DFT results

Calculations on GaAlSeS in P3m1 with PBEsol+D3(BJ) yield a lowest optical phonon at the zone centre (negative if imaginary) of 71.51 cm⁻¹.

With LDA, we obtain for LiRhS$_2$ in P-3m1 a lowest optical phonon at the zone centre (negative if imaginary) of 200.6 cm⁻¹.

Calculations on Au$_2$InSn$_7$ in P1 with PBEsol yield a calculated band gap of 0.00 eV.

With rev-vdW-DF2, we obtain for AlSBr in P3m1 a formation energy of -1.28 eV/atom.

Calculations on LaZn$_3$Ge in I4mm with PET-OMat-S (machine-learned potential) yield a shear modulus (Hill average) of 47.16 GPa, a Young's modulus (Hill average) of 115.9 GPa, a Poisson's ratio (Hill average) of 0.229, a longitudinal speed of sound in a polycrystal of 4.428 km/s, a transverse speed of sound in a polycrystal of 2.624 km/s and an elastic Debye temperature of 320.0 K.

Calculations on AgAlSeTe in I2$_1$2$_1$2$_1$ with PBEsol yield a transverse speed of sound in a polycrystal of 1.807 km/s and an elastic Debye temperature of 202.1 K.

With mBEEF, we obtain for Sc3Au2Rh in P4/mmm a volume of 18.4 Å³/atom.

With r2SCAN+D3(BJ), we obtain for YGaAl3N5 in Imm2 (+0.5% biaxial strain in the (100) plane) a mean electronic relative permittivity of 5.178 and a long-wavelength refractive index (mean over directions) of 2.276.

Calculations on CaY$_3$Pt$_4$Zn$_2$ in C2 (on the lattice of CaY3Pt4Cd2) with PBEsol yield a lowest optical phonon at the zone centre (negative if imaginary) of 61.72 cm⁻¹.

Calculations on Y$_3$Rh$_2$Ag in P4/mmm (+1.5% biaxial strain in the (001) plane, other dimensions held) with r²SCAN (remark: without LO-TO splitting) yield a highest zone-center phonon frequency of 189 cm-1.

Calculations on Ag$_4$TeS$_7$ in P1 with PBEsol yield a lowest optical phonon at the zone centre (negative if imaginary) of 33.02 cm⁻¹.

With PBEsol, we obtain for SrAuF$_5$ in P-1 a lattice constant a of 4.592 Å, a lattice constant b of 4.642 Å, a lattice constant c of 6.317 Å, a density of 5.168 g/cm³ and a mean distance to the nearest neighbour of 2.034 Å.